Computed values

crystal, symmetry, theory, result
CuZn2Ga8, P4/mmm, r2SCAN meta-GGA, (ρλ)_max (worst transport axis) 9.18 ×10⁻¹⁶ Ω m²
Sr2NiGa3Ge4, P-4m2, r2SCAN meta-GGA, Re εr at 633 nm wavelength -3.3; imaginary part of the dielectric function at 633 nm 17
trigonal CoRhSb2, P-3m1, r2SCAN meta-GGA, atomic volume 17.9 Å³ per atom
triclinic C8H9FN6O, P-1, r2SCAN+rVV10, 2p orbital population per N atom (occupied states) 3.8; centre of gravity of the occupied N 2p states with respect to the top of the valence band -4.84 eV; 2p orbital population per F atom (occupied states) 5.2; centre of gravity of the occupied F 2p states with respect to the top of the valence band -6.43 eV